Calculated properties

r2SCAN meta-GGA run on Ruddlesden–Popper Li2SrTa2O7 in I4/mmm, tetragonal (remark: has imaginary modes) finished: maximum imaginary frequency in the phonon spectrum (given as negative) = -91 cm-1, maximum phonon frequency = 936 cm-1, frequency of the highest longitudinal optical (LO) mode at the Γ point = 839 cm-1
HSE06 + spin-orbit coupling run on BaMg2Sb2 in P-3m1, trigonal finished: intrinsic S at 600 K = -135 μV/K, intrinsic S at 900 K = -117 μV/K